Simulation summary

| Crystal | Symmetry | Case | Method | Surface energy per unit area [J m-2] |
|---|---|---|---|---|
| TiCoAl2 | R3m | (11-20) surface, 7.1 Å film | DFT-r2SCAN | 1.43 |
| rubidium silver bismuth chloride (Rb₂AgBiCl₆) | I4/m, #87 | (100) surface, 11.0-Å-thick slab | r2SCAN+D3(BJ)-ATM | 0.29 |